With the Boltzmann equation for a metal (r²SCAN, scaled by Ziman's formula, with PBEsol's spin-orbit correction), we obtain for Ti3W2MoB4 (Amm2) (spin-orbit: if heavy) an electrical resistivity due to phonon scattering at 77 K in the Ziman approximation, using r2SCAN with any correction for spin-orbit interaction of 0.80 μΩ cm.
Calculations on ZrAuGa (P-6m2, hexagonal) with the Boltzmann equation for a metal (r²SCAN, scaled by Ziman's formula, with PBEsol's spin-orbit correction) yield an electrical resistivity due to phonon scattering at 77 K in the Ziman approximation, using r2SCAN with any correction for spin-orbit interaction of 10.70 μΩ cm.
With the Boltzmann equation for a metal (r²SCAN, scaled by Ziman's formula, with PBEsol's spin-orbit correction), we obtain for Ti2SnSi3 (Pmmn) an electrical resistivity due to phonon scattering at 77 K in the Ziman approximation, using r2SCAN with any correction for spin-orbit interaction of 3.35 μΩ cm.
With the Boltzmann equation for a metal (r²SCAN, scaled by Ziman's formula, with PBEsol's spin-orbit correction), we obtain for Hf5Si3 (P6_3/mcm, hexagonal) an electrical resistivity due to phonon scattering at 77 K in the Ziman approximation, using r2SCAN with any correction for spin-orbit interaction of 6.74 μΩ cm.